## Ag2Hg4InGaSe8 (Pm)
HSE results
remark: doubtful: it includes the strain energy of another functional's geometry
excess enthalpy over a mechanical mixture of Ama2 AgHg2InSe4 and Ama2 AgHg2GaSe4: 2.451 meV atom⁻¹